First-principles data

crystal  functional  result
Pmc21 AlGaN2(010) [wurtzite (10-10)] on R-3c TeO3(01-12), fit 2  r²SCAN+rVV10 with HSE06 band edges  valence band offset Ev(AlGaN2) − Ev(TeO3) 0.980 eV; conduction band offset Ec(AlGaN2) − Ec(TeO3) 2.22 eV
P42/mnm MgF2(110) on Cmc21 BaZnF4(010)  r²SCAN+rVV10 with HSE06 band edges  valence band offset Ev(MgF2) − Ev(BaZnF4) -0.309 eV; conduction band offset Ec(MgF2) − Ec(BaZnF4) 2.16 eV